ordered Mo0.25W0.75Se2, sheet
functional: Stillinger-Weber (force field)
remark: doubtful: the cell and its end members may not have kept one structure
mixing energy relative to isostructural MoSe2 and WSe2 sheets: 0.248 meV/atom

trigonal MoVS2Se2 (P3m1), neutral vacant Se site (next to 3 Mo), supercell of 24 atoms
functional: PBE+D3(BJ)
average outward displacement of the defect's nearest neighbors: -0.047 Å
largest host-atom relaxation distance: 0.050 Å

hexagonal TaNbSe2Te2 (P-6m2), As replacing Se, sublattice concentration 1/8
functional: PET-OMat-S (machine-learned potential)
remark: doubtful: it includes the strain energy of another functional's geometry
substitution energy: 1.4 eV

rhombohedral gallium vanadium carbide (GaVC2) (R3m), W replacing vanadium, sublattice concentration 1/7
functional: PBE
remark: doubtful
net spin magnetization integrated over the cell: 0.317 μ_B
highest spin magnetic moment among all atomic sites: 0.046 μ_B